{"compound": "HfNb3O8", "space_group": "No. 47", "method": "PBE+U", "calculated energy gap [eV]": 0.00}
{"compound": "Mg4TeSSe2", "space_group": "I-42m", "method": "GW (G0W0@PBEsol)", "calculated energy gap [eV]": 3.72}
{"compound": "Fe3GeC", "space_group": "Pm-3m", "method": "RPBE", "calculated energy gap [eV]": 0.00}
{"compound": "Zr5AsSb3", "space_group": "No. 193", "method": "PBE", "calculated energy gap [eV]": 0.00}
{"compound": "AuCu(1 0 0) slab", "space_group": "No. 59", "system": "8.4-Å-thick slab", "method": "LDA", "calculated energy gap [eV]": 0.00}
{"compound": "ordered NaBr0.5Cl0.5(1 1 0) slab", "space_group": "No. 123", "system": "11.5-Å-thick slab", "method": "PBE+D3(BJ)", "calculated energy gap [eV]": 4.67}
{"compound": "2H-SnS2", "space_group": "No. 164", "system": "2D sheet, 4-layer stack", "experiment": "SnS2 (P-3m1): band gap 2.27 eV (monolayer)", "method": "HSE06@PBE", "calculated energy gap [eV]": 2.19}
{"compound": "Bi2Sb2Se3Te3", "space_group": "Cm", "system": "(010) surface, 4.2 Å film", "method": "HSE06@PBE", "calculated energy gap [eV]": 2.38}